Calculated properties

VAu [P4/nmm], with the lattice vectors of TiAu
functional: HSE06
magnetization M: 0.86 μB per atom